Computed values

Crystal  Symmetry  System  Method  Remark  Result
diamond cubic Si  Fd-3m  Ge on Si's site next to Pt on Si's site, net spin 0 μB at charge +2 and 1 μB at charge +1  HSE06  the pair isn't bound at some charges; from an extrapolated curve; such barriers missed their lab check, and real ones can be far lower  classical electron-capture energy barrier from the crossing of the configuration-coordinate curves, initial charge +2 1.61 eV
InGaZnO4 (IGZO)  #10  Hf–vacancy complex (Hf_In–V_Ga), ordered cation arrangement, at the In site with 6 O nearest neighbours, mean distance 2.19 Å, net magnetization 1 μB in charge state +1 and 2 μB in charge state 0, metastable structure in charge state +1  DD-r²SCAN  may be a broken-symmetry spin state; one charge is never the lowest (negative U); the carrier's state changes on the way, so the curve is extrapolated; the carrier changes its orbital on the way; from an extrapolated curve; such barriers missed their lab check, and real ones can be far lower  classical electron-capture energy barrier from the crossing of the configuration-coordinate curves, initial charge +1 0.64 eV